DFT results

Q: What does DFT-HSE06 give for substitutional manganese on the gallium site paired with substitutional aluminum on the gallium site in wurtzite gallium nitride (P63mc) (charge -1, spin 5/2, about C1 symmetry, nucleus: Mn with 4 N at 2.07 to 2.08 Å, part of the defect and with the most spin) (remark: not checked against measurements)?
A: The quadrupole coupling eQVzz/h of ⁵⁵Mn is 2.36 MHz and the field-gradient asymmetry η is 0.75.